First-principles data

Crystal & System & Theory & Remark & C_Q (e²qQ/h) of ¹⁷O [MHz] & EFG asymmetry parameter η \\
\hline
amorphous InGaZnO4 of low density (5.53 g/cm³) & O atom (bonded to 2 Ga and 1 Zn; 3.85 Å from the defect) at an O vacancy (charge 0; the missing O was bonded to 1 In, 1 Ga and 2 Zn; nearest metals In at 1.9 Å, Zn at 2.0 Å, Zn at 2.2 Å, Ga at 2.3 Å and Zn at 3.6 Å) & r2SCAN & such values missed their lab check; a learned potential made the glass & 4.58 & 0.43 \\